Computed values

| Compound | Symmetry | Case | Theory | Remark | Result |
|---|---|---|---|---|---|
| GaSiS | R-3m | on the lattice of GaGeS | rev-vdW-DF2 | - | theoretical bandgap 0.51 eV |
| Cu₃Ni | Pm3̄m | - | RPA@r2SCAN | - | E_f 0.02 eV atom⁻¹ |
| Mn2FeGa | F-43m | -2% biaxial strain in the (001) plane | LDA | doubtful | near-Fermi-level density of states (DOS, window half-width ≈ 0.2 eV) 1.014 states/eV per atom; average band velocity magnitude at EF 1.286 10⁵ m/s; spin polarisation of the electronic states near the Fermi level 83.97 %; largest local spin magnetic moment μ_spin 2.559 Bohr magnetons |
| F₂O₂SbY | P4̄m2 | - | TM | - | strong optical absorption onset E_onset at 10 μm⁻¹ 3.157 eV; reflectance (589 nm) 18.78 %; index of refraction at 589 nm 2.529; optical constant k at λ = 589 nm 0.000; index of refraction at 193 nm 2.285; optical constant k at λ = 193 nm 1.279 |
| BiNa₂SeTe₃Y | Pm | -2% biaxial strain in the (010) plane | GGA-PBEsol | - | theoretical smallest valence-to-conduction band gap at the same k-point 1.587 eV |
| Na₂Pb₂S₃ | C2/m | -0.75% uniaxial strain along [001] | r²SCAN | - | cell volume per atom 28.6 A^3/atom |
| ordered Sr₀.₅Ca₀.₅O | P4/mmm | 3 + 3 superlattice | GGA-PBEsol | - | directionally averaged lattice thermal conductivity κL at room temperature 5.773 W/m·K; lattice thermal conductivity perpendicular to the c axis at room temperature 6.167 W/m·K; κph ∥ c at room temperature 4.986 W/m·K; lattice thermal conductivity (κxx + κyy + κzz)/3 at room temperature with one isotope per element 5.792 W/m·K |
| Sr2Mg5Ga3 | Amm2 | - | HSE12s | - | near-Fermi-level density of states (DOS, window half-width ≈ 0.4 eV) 0.453 states/eV per atom |